Simulation summary

Crystal & Space group & Case & Theory & Remark & Electron affinity [eV] & experiment \\
\hline
t-LaNbO4 & - & (001) slab, 8.8 Å film & PBE & - & 3.01 & - \\
In5P3Sb2 & I-4m2 & (100) surface, 4.3 Å film & r2SCAN & - & 3.65 & - \\
Sn5SeTe4 & R-3m & (11-20) surface, 4.4 Å film & PBEsol & - & 3.78 & - \\
GeBiSbTe4 & R3m & isolated sheet, 1 layer & rev-vdW-DF2 & doubtful & 4.34 & - \\
ScBiSb2Se3Te3 & Pm & isolated sheet, 1 layer & HSE06 & doubtful & 4.54 & - \\
Sr2HfTiO6 & I4/m & (100) slab, 11.3 Å film & PBEsol & - & 3.21 & - \\
Ga2Al3P2As3 & Imm2 & (100) slab, 4.0 Å film & PBE & - & 3.67 & - \\
CuInPI & R3m & (11-20) slab, 6.2 Å film & PBEsol & - & 4.10 & - \\
Hg2STe & P3m1 & (11-20) surface, 6.6 Å film & PBE & - & 4.16 & - \\
PbCa2F6 & P-3m1 & (10-10) slab, 13.7 Å film & PBEsol+D3(BJ) & - & 1.62 & - \\
MgSn3O4 & Pmm2 & isolated sheet, 1 layer & LDA & doubtful & 3.01 & - \\
CdZn2Se3 & Imm2 & (010) slab, 18.7 Å film & PBE0@PBE & - & 4.02 & - \\
Ta2O5 & Pmmn & (010) slab, 19.7 Å film & PBEsol & - & 4.86 & Ta2O5 (phase not stated): electron affinity 3.3 eV \\
In2GaAs3 & I-4m2 & (100) slab, 4.2 Å film & LDA & - & 4.19 & - \\
In2PSb & P3m1 & (11-20) slab, 8.7 Å film & PBEsol & - & 3.89 & - \\
CdHg2Se3 & P3m1 & (11-20) surface, 6.5 Å film & PBEsol & - & 4.49 & - \\